Q: What does r2SCAN+rVV10 and r2SCAN give for Bi₃InS₆ [Cmc2₁, No. 36]?
A: The electron polaron mass is 0.87 m_e.

Task: estimate the r²SCAN result for the Mössbauer hyperfine parameters of 197Au in KAu₂F₇ [C2/c, No. 15].
Answer: quadrupole splitting (Au) -2.75 mm/s, field gradient Vzz (Au) -24.0 ×10²¹ V/m² and field gradient's asymmetry (Au) 0.69

Task: estimate the r²SCAN result for the Mössbauer hyperfine parameters of 197Au in BaAu₄Al₄ [I4/m, No. 87].
Answer: quadrupole splitting (Au) 3.61 mm/s, field gradient Vzz (Au) 33.7 ×10²¹ V/m² and field gradient's asymmetry (Au) 0.24

Q: What does r²SCAN give for NiAs-type titanium monoantimonide?
A: The rms displacement at 298 K (Ti, c) is 0.074 Å, the rms displacement at 298 K (Ti, perpendicular to c) is 0.090 Å, the rms displacement at 298 K (Sb, c) is 0.081 Å and the rms displacement at 298 K (Sb, perpendicular to c) is 0.078 Å.

Q: What does r2SCAN+rVV10 give for BaMgP [P4/nmm, No. 129]?
A: The states at the Fermi level is 0.31 per eV per atom.

Task: estimate the HSE06 + spin-orbit coupling result for p-type conduction in KC₃O₃ [Fddd, No. 70].
Answer: highest power factor over relaxation time (300 K) 7.5 ×10¹⁰ W/(m K² s), highest power factor over relaxation time (600 K) 7.8 ×10¹⁰ W/(m K² s) and highest power factor over relaxation time (900 K) 6.9 ×10¹⁰ W/(m K² s)

Task: estimate the r2SCAN + spin-orbit coupling result for Mg₆ZnVO₈ [P4/mmm, No. 123].
Answer: magnetic anisotropy constant 0.0071 MJ/m³ and magnetic anisotropy energy 0.0068 meV per magnetic atom

Task: estimate the r2SCAN+rVV10 result for the Mössbauer hyperfine parameters of 197Au in BaIrAuBi₂ [P2₁/m, No. 11].
Answer: quadrupole splitting (Au) -0.54 mm/s, field gradient Vzz (Au) -5.04 ×10²¹ V/m² and field gradient's asymmetry (Au) 0.26

Q: What does r²SCAN give for wurtzite beryllium oxide (remark: signs depend on the cell's orientation)?
A: The second-harmonic coefficient (d33) is -0.22 pm/V and the second-harmonic coefficient (d31) is -0.14 pm/V.

Q: What does r2SCAN+rVV10 with HSE06 band edges give for Pnma Na₂S₅ (011)/P2₁/c Bi₂O₃ (010) (remark: this method missed its lab check)?
A: The conduction offset (film less substrate) is 0.38 eV.

Task: estimate the r2SCAN with HSE06 band edges result for a Ba interstitial (Baᵢ) in Ba₄Sn₃O₁₀ [I4/mmm, No. 139] (in the growth environment that most promotes this defect) (remark: further charges may be stable).
Answer: formation energy with Fermi level in mid gap 2.61 eV

Q: What does r2SCAN + spin-orbit coupling give for NbCoNiRh [Pmmm, No. 47]?
A: The magnetic anisotropy constant is 0.19 MJ/m³ and the magnetic anisotropy energy is 0.061 meV per magnetic atom.

Task: estimate the r2SCAN + spin-orbit coupling result for V5MoCr4 [P4/mmm].
Answer: magnetic anisotropy constant -0.098 MJ/m³ and magnetic anisotropy energy -0.0089 meV per magnetic atom

Q: What does r2SCAN+rVV10 give for a film of I4₁md TaP (001) on Fd3̄m Ge (111) (remark: this method failed a lab check: work of separation)?
A: The work of separation is 1.55 J/m².

Q: What does r2SCAN + spin-orbit coupling give for CoPd2Al3 [P4/mmm]?
A: The magnetic anisotropy constant is -0.070 MJ/m³ and the magnetic anisotropy energy is -0.035 meV per magnetic atom.

Task: estimate the r²SCAN result for Sc₆Cu₅Au [Cmmm, No. 65].
Answer: field gradient Vzz (Au) -1.32 ×10²¹ V/m², field gradient's asymmetry (Au) 0.41, quadrupole coupling size (Au) 17.5 MHz and highest NQR line (Au) 8.97 MHz

Q: What does r²SCAN give for SrOsO₃ [C2/m, No. 12]?
A: The quadrupole coupling size (Os) is 1416 MHz and the highest NQR line (Os) is 708 MHz.

Task: estimate the r2SCAN + spin-orbit coupling result for NiIrVS₄ [Imma, No. 74].
Answer: magnetic anisotropy constant 2.10 MJ/m³ and magnetic anisotropy energy 0.76 meV per magnetic atom

Task: estimate the r2SCAN+U+rVV10 result for HgV₂Cl₄ [C2/m, No. 12].
Answer: field gradient Vzz (Hg) -5.94 ×10²¹ V/m², field gradient's asymmetry (Hg) 0.33, quadrupole coupling size (Hg) 55.6 MHz and highest NQR line (Hg) 28.3 MHz

Q: What does HSE06 + spin-orbit coupling give for p-type conduction in Ca₃Al₂Si₂ [Immm, No. 71]?
A: The Seebeck coefficient at 900 K (doping 1e+20 per cm³) is -2 μV/K.

Task: estimate the r²SCAN result for MgHfIrIn [P4mm, No. 99].
Answer: plasma frequency 1.99 eV, rms Fermi velocity 3.90 ×10⁵ m/s, resistivity times mean free path 57.9 ×10⁻¹⁶ Ω m², lowest plasma frequency 1.66 eV, highest plasma frequency 2.53 eV and resistivity times mean free path along best axis 44.4 ×10⁻¹⁶ Ω m²

Q: What does r2SCAN + spin-orbit coupling give for Re₂SbO₆ [C2/c, No. 15] (remark: The undoped crystal's own electrons and holes change the coefficient by 10 μV/K or more up to 10²¹ per cm³ at 300 K, up to 10²¹ at 600 K and up to 10²¹ at 900 K, and the second set's often at heavier doping and lower temperature too. Those values, of which some even have their sign reversed, hang on the overlap, and on giving electrons and holes the same relaxation time. r2SCAN can close a real gap. HSE06 gives these bands no gap)?
A: The undoped Seebeck coefficient (best conducting, 300 K) is -5 μV/K and the undoped Seebeck coefficient (best conducting, 900 K) is -3 μV/K.

Q: What does r2SCAN+rVV10 give for K₂HgZn₂Br₆ [P1̄, No. 2]?
A: The quadrupole coupling size (Hg) is 69.0 MHz and the highest NQR line (Hg) is 38.1 MHz.

Task: estimate the r2SCAN + spin-orbit coupling result for HfFeAs [Pnma, No. 62].
Answer: magnetic anisotropy constant 2.76 MJ/m³ and magnetic anisotropy energy 0.80 meV per magnetic atom

Task: estimate the r²SCAN result for ZrAuZn₃ [P2₁/m, No. 11].
Answer: field gradient Vzz (Au) 7.32 ×10²¹ V/m² and field gradient's asymmetry (Au) 0.16

Q: What does r²SCAN give for SrMn₂AsN₂ [P1̄, No. 2]?
A: The field gradient Vzz (Sr) is -9.61 ×10²¹ V/m², the field gradient's asymmetry (Sr) is 0.55, the quadrupole coupling size (Sr) is 70.9 MHz, the highest NQR line (Sr) is 11.5 MHz, the field gradient Vzz (As) is 6.72 ×10²¹ V/m² and the field gradient's asymmetry (As) is 0.61.

Q: What does r2SCAN with HSE06 band edges give for a Sn dopant on a Bi site (Sn_{Bi}) in sillenite Bi₁₂TiO₂₀?
A: The zero phonon line (hole capture at charge -1) is 1.79 eV.

Q: What does HSE06 + spin-orbit coupling give for p-type conduction in 6H-zinc selenide?
A: The Seebeck coefficient at 900 K (doping 1e+19 per cm³) is 445 μV/K and the Seebeck coefficient at 900 K (doping 1e+21 per cm³) is 108 μV/K.

Q: What does r²SCAN give for the Mössbauer hyperfine parameters of 193Ir in Fe₅Ni₂Ir [I4/mmm, No. 139]?
A: The quadrupole splitting (Ir) is -0.58 mm/s, the field gradient Vzz (Ir) is -3.77 ×10²¹ V/m² and the field gradient's asymmetry (Ir) is 0.00.

Q: What does r²SCAN give for the Mössbauer hyperfine parameters of 193Ir in La₂Rh₃Ir₂B₄ [Fmmm, No. 69]?
A: The quadrupole splitting (Ir) is 2.88 mm/s, the field gradient Vzz (Ir) is 18.5 ×10²¹ V/m² and the field gradient's asymmetry (Ir) is 0.23.

Task: estimate the HSE06 + spin-orbit coupling result for PtGeS₃ [C2/m, No. 12].
Answer: undoped Seebeck coefficient (best conducting, 900 K) -719 μV/K

Q: What does r2SCAN+rVV10 with HSE06 band edges give for Pna21 BeSiN2(010) on Pnma PbBr2(100) (remark: this method missed its lab check)?
A: The conduction offset (film less substrate) is 2.90 eV.